According to r²SCAN, Si substituting for P (site 4 of 4) in InGa6P7 (P1) (1 in 21) has a calculated widest gap near the Fermi level of 1.719 eV and a calculated gap between filled and empty levels of 0.000 eV.
According to HSE06, hexagonal Nb3MoN4 (P-6m2) has a density of states within about 0.4 eV of the Fermi level of 0.241 states/eV per atom.
At the HSE06 level, NaHgBiF6 (P3) shows a calculated widest gap near the Fermi level of 4.745 eV and a calculated gap between filled and empty levels of 4.745 eV.
According to r²SCAN, As substituting for In in InN (F-43m) (1 in 16) has a lattice constant a of 4.985 Å, a mean distance from the doped site to its 4 nearest neighbours of 1.873 Å and a change in volume per atom of -0.888 %.
According to vdW-DF, tetragonal CaCoSb2(101) surface (P4/nmm) (7.8 Å thick film) has a calculated band gap of 0.00 eV.
According to r²SCAN, orthorhombic HfGa2 (Cmmm) has a lattice constant a of 3.945 Å, a lattice constant b of 12.76 Å, a lattice constant c of 4.091 Å, a density of 10.26 g/cm³, a mean distance to the nearest neighbour of 2.738 Å and a shortest distance between two atoms of 2.686 Å.
At the HSE06 level, a Cd dopant on an Al site (Cd_Al) in rhombohedral CrAlF6 (R-3) (1/4 substitution) shows a calculated widest gap near the Fermi level of 4.202 eV, a calculated gap between filled and empty levels of 0.000 eV, a net spin moment of the cell of 11 μB and a largest spin moment on one atom of 2.577 μB.
At the r2SCAN+SOC level, the (100) surface of AgTlI2 (I4/mcm) (8.2 Å film) (remark: doubtful: it includes the strain energy of another functional's geometry) shows a surface energy of 0.14 J/m².
According to BEEF-vdW, hexagonal Ti3Ir2In3(10-10) surface (P-62m) (12.6 Å thick film) (remark: doubtful: it includes the strain energy of another functional's geometry) has a surface energy of 1.65 J/m².
At the r2SCAN+rVV10+SOC level, a La dopant on an Y site (La_Y) (site 3 of 3) in monoclinic Y5ScN6 (C2/m) (1/15 substitution) shows a calculated widest gap near the Fermi level of 0.526 eV and a calculated gap between filled and empty levels of 0.526 eV.
According to r²SCAN, orthorhombic Rb2PdO2(010) surface (Immm) (6.1 Å thick film) has an electron affinity of 0.54 eV.
At the TM level, a Mn dopant on a Cu site (Mn_Cu) in stannite Cu2HgGeS4 (1/8 substitution) (remark: doubtful: it includes the strain energy of another functional's geometry) shows a substitution energy of 0.22 eV.
At the PBEsol level, monoclinic Fe2P2O7(010) surface (C2/m) (8.0 Å thick film) shows a surface energy of 0.37 J/m².
According to HSE06, the (110) surface of RuIr3 (P4/mmm) (3.8 Å film) (remark: doubtful: it includes the strain energy of another functional's geometry) has a surface energy of 3.42 J/m².
According to LDA, tetragonal ZrMnGe2(100) surface (P4/nmm) (11.2 Å thick film) has a density of states within about 0.2 eV of the Fermi level of 0.707 states/eV per atom and a largest spin moment on one atom of 3.701 μB.
According to r²SCAN, UAu2Al2 (Cmme) (remark: not the ground state) has a net magnetic moment of 0.58 μB per atom.